DFT results

According to a collision-limit estimate on r2SCAN-D4//PBE0-D3(BJ), the gas-phase reaction MgCp(NHMe) → MgCp + NHMe (remark: not checked against measurements) has a log10 of an upper bound on the high-pressure rate constant in s⁻¹ at 200 °C of -13.4, a log10 of an upper bound on the high-pressure rate constant in s⁻¹ at 300 °C of -8.0 and a log10 of an upper bound on the high-pressure rate constant in s⁻¹ at 400 °C of -4.1. According to r²SCAN, an O atom (bonded to 2 In and 2 Zn; 2.39 Å from the defect) at an O vacancy holding one H (charge -1; as H on metal; the missing O was bonded to 1 In and 3 Zn; nearest metals Ga at 1.5 Å, In at 1.8 Å, Zn at 2.5 Å, Zn at 2.6 Å and Zn at 3.3 Å) in a-InGaZnO (In:Ga:Zn = 1:1:4) (remark: not checked against measurements; a learned potential made the glass; metals trap two of the electrons, and in HSE06 such forms are almost never as stable as charge +1; without the cell's charged background, about 0.2 eV higher per unit of positive charge; with the core hole its sign may differ) has an initial-state O 1s core-level binding energy shift relative to the O average in the defect-free film of -0.53 eV and an O 1s binding energy shift in the initial-state approximation, relative to the same atom without the defect of -0.31 eV. At the HSE06 on r2SCAN geometries level, Li occupying an interstitial site at a (0001) extrinsic fault in hexagonal GaN (space group P6₃mc, #186) (net charge +1 e) (remark: not checked against measurements) shows a ΔE_seg (most stable site in or adjacent to the polar fault vs. the side where the guest is lower in energy, < 0 if bound) of -0.277 eV. According to ωB97M-V//ωB97X-D3(BJ), gaseous IBr (name: iodine monobromide) (remark: not checked against measurements; probably a little low, as the bonds to iodine come out too short) has an EA_v of 1.44 eV and a vertical detachment energy (VDE) of the anion of 3.48 eV. At the rev-vdW-DF2 level, the reaction Rh(CH2CHCHCH2)(Cp)* → Rh(Cp)* + CH2CHCHCH2* on Rh(111) (remark: this method missed its lab check; DFT didn't follow the whole path) shows a forward activation barrier from the adsorbed reactant of 0.64 eV and a transition-state energy relative to the gas-phase reactant of -2.20 eV. According to HSE06-D3(BJ), the band of the bend of OH bonded to Si (mixed with the Si-O stretch of OH bonded to Si; the 3rd highest in wavenumber of 4 such; 2 modes per cell) on SiO₂ (amorphous, surface OH: 4.1 nm⁻²) (lateral cell size 1.5 nm²) (remark: not checked against measurements; one small patch, and a learned potential made the glass) has an IR intensity per cell with the field normal to the surface of 260 km/mol. At the RPBE//r2SCAN+rVV10 level, β-Si₃N₄(0001) with 6.0 NH₂ and 6.0 NH per nm², in which Cl has replaced 6.0 NH₂ per nm² (lateral cell area of 1.50 nm²) shows a ΔE_vac vs. the unmodified surface (referenced to the potential deep in the slab) of 2.20 eV. At the HSE06 ΔSCF level, an Al atom (bonded to 4 N at 1.85 to 2.13 Å; 2.0 Å from the defect's centre; 0.7 Å into the Al0.25Ga0.75N from the interface at the Ga face (0001) of GaN) at interstitial H (charge +1; 2.7 Å into the Al0.25Ga0.75N from the interface at the Ga face (0001) of GaN) in a stack of commensurately strained Al₀.₂₅Ga₀.₇₅N on (0001) GaN (remark: atoms' shifts narrowly missed their lab check; one small model of the interface; the alloy is an ordered stand-in; the frozen core made Al's shifts 12% off in test molecules) shows an Al 2p binding energy shift with respect to the same atom without the defect of 0.98 eV. At the GGA-PBEsol level, a 3-atom silver nucleus on the clean ZrN(100) surface (best structure from the search, no reaction with the substrate) (remark: the same calculation in r2SCAN+rVV10 missed its lab check) shows a −E_form per atom of the adsorbed cluster, relative to isolated adatoms (positive = stable) of 0.21 eV, a ΔE per atom relative to bulk metal of 0.94 eV and an Eb = (E_slab + n E_atom − E_cluster/slab)/n of 2.15 eV. According to r2SCAN+rVV10, an Rh adatom on a free-standing 1H-MoS₂ monolayer with a single top-side S vacancy, biaxially stretched by 2% (remark: this method missed its lab check) has an E_sheet + E_free atom − E_sheet+atom at the most stable site of 4.90 eV, a relative energy of the permeation transition state (reference: isolated atom) of -1.32 eV, a formation energy at the most stable site, referenced to bulk Rh of 0.89 eV, an energy relative to bulk Rh at the transition state for passing through of 4.46 eV, an energy relative to an adatom on the pristine sheet at its deepest site of -1.81 eV and an energy at the through-sheet saddle point with respect to an adatom on the defect-free sheet of 1.77 eV. According to ωB97X-D3(BJ), the saddle point for the gas-phase NbBr₅ + Si₂H₆ → NbHBr₄ + SiH₃SiH₂Br ligand-exchange reaction (S = 0 pathway) has a modulus of the imaginary frequency ω‡ of 139 cm⁻¹, a length of the additional Nb-Si bond between the two reactants of 3.26 Å, a Mayer bond order (MBO) of the additional Nb–Si bond linking the reactants of 0.22 and a total Hirshfeld charge of the reactant 1 fragment of 0.05 e. At the r2SCAN + Kubo-Greenwood on PBEsol geometries level, O atoms randomly occupying interstitial sites in cubic Ir (space group Fm-3m, #225) (c = 12.0/100 per lattice site, no phonons, direction-averaged) (remark: not checked against measurements) shows a residual resistivity ρ0 of 60.7 μΩ·cm and a ratio of residual resistivity ρ0 to defect content of 5.1 μΩ cm per % of sites. According to rev-vdW-DF2, epsilon-Ni₃N (remark: not checked against measurements) has a heat of formation of -0.02 eV/atom. According to r2SCAN ΔSCF on r2SCAN+rVV10 geometries, a surface In atom (bonded to 5 O; 1.5 Å below the adsorbate-free surface's top heavy atom) beside the adsorbed product of the step O-H* + HfCl4 → O-HfCl3* + HCl on bixbyite-phase In₂O₃(111) after hydroxylation, with 3.4 OH/nm² in bridging positions (surface concentration Γ = 0.56 nm⁻²) (remark: its lab check passed, but had no case like this; its calibration, in a metal, may not carry over; the product may have lower forms) has an In 3d5/2 core-level binding energy (CLBE, from the surface's pre-adsorption vacuum level, aligned to one measured peak) of 448.74 eV. According to PBEsol ΔSCF on HSE06 geometries, the mean line of the regular Si atoms inside the amorphous SiO2 on the channel's upper face in a stack of Si(001)/SiO₂/HfO₂ stack (remark: one small model of the interface; the frozen core made Si's shifts 12% too large in test molecules; includes this model's interface dipole) has a ΔBE(Si 2p) vs. the mean in the Si interior of 3.45 eV. According to r2SCAN+rVV10, the etch step H(g) → H (on its neighbour Ge), with the surface's Ge-Ge parted (the first reaction of H• near the Ge-Ge back bond of (*Ge)2(*SiH)GeH) on Si₀.₅Ge₀.₅(100)-(2×1) slab with every dimer atom bonded to a single H (lateral cell area of 1.22 nm²) (remark: one random arrangement of the alloy) has a ΔE_ZPE for the reaction, from isolated reactants to product of 0.18 eV. According to r2SCAN with HSE06 band edges, a Na dopant on a Zn site in rhombohedral ZnInGaO₄ (space group R3m, #160) (Δμi = 0 for all elements, relative to the elemental phases) (remark: not checked against measurements) has a formation energy ΔEf with the Fermi level at the center of the bandgap of 1.59 eV and an energetically most favorable charge state, Fermi level halfway between VBM and CBM of -1 e. At the ωB97M(2)//PBE0-D3(BJ) level, the gas-phase reaction SiH3(NEt2) → SiH3(NHEt) + C2H4 (remark: not checked against measurements) shows a reaction enthalpy change, ΔH_rxn (298 K) of 74.0 kJ/mol. At the GGA-PBEsol level, N-doped anatase TiO₂ with 1 N on the O sublattice and 1 H at interstitial sites per 8 f.u. (lowest-energy configuration found, zero stress) (remark: the same calculation in r2SCAN+rVV10 missed its lab check; these methods wrongly put other TiO2 phases below rutile) shows a total energy with respect to the rutile phase of -68.5 meV per formula unit. According to harmonic transition-state theory on RPBE//rev-vdW-DF2, the reaction Ru(CH3C(CH)CHC(CH2)CH3)(dmpd)* → Ru(dmpd)* + CH3C(CH)CHC(CH2)CH3* on Ru(10-15) (dmpd: 2,4-dimethylpentadienyl) (remark: the barrier may be far too high, as the path may not begin at the reactant's lowest pose) has a base-10 logarithm of the forward reaction rate constant in s⁻¹ at 200 °C of 5.1, a base-10 logarithm of the forward reaction rate constant in s⁻¹ at 300 °C of 6.6, a base-10 logarithm of the forward reaction rate constant in s⁻¹ at 400 °C of 7.7 and a log10 of the site-normalized backward rate constant in s⁻¹ at unit coverages, 300 °C of 0.5. At the a collision-limit estimate on CCSD(T)//PBE0-D3(BJ) level, the gas-phase reaction In(NH2)(NMe2)2 → In(NMe2)2 + NH2 (remark: not checked against measurements; the program warned about an electronic state) shows a log10 of an upper bound on the high-pressure rate constant in s⁻¹ at 200 °C of -14.7, a log10 of an upper bound on the high-pressure rate constant in s⁻¹ at 300 °C of -9.1 and a log10 of an upper bound on the high-pressure rate constant in s⁻¹ at 400 °C of -5.1. At the LAK on r2SCAN geometries level, an O atom (bonded to 3 Ga; 2.81 Å from the defect) at an O vacancy holding two H (charge 0; as two H on metals; the missing O was bonded to 1 In and 2 Ga; nearest metals Ga at 1.8 Å, In at 2.1 Å, Ga at 2.9 Å, Ga at 3.0 Å and Ga at 3.3 Å) in amorphous oxide of In and Ga in the atomic ratio 1:1 (remark: such values missed their lab check; a learned potential made the glass; includes a lasting rearrangement of the glass) shows a ¹⁷O quadrupolar coupling constant C_Q of 5.72 MHz. At the HSE level, an adatom of Pt on free-standing monolayer 2H-MoTe2 shows a ground-state charge for electron chemical potential at midgap of 0.00 e and a unique stable charge state of 0.00 e. According to r2SCAN-D4//ωB97X-D3(BJ), electron-attachment-induced dissociation of gaseous CuH into H⁻ and a neutral copper atom (remark: not checked against measurements) has a thermochemical onset at 0 K of 2.12 eV.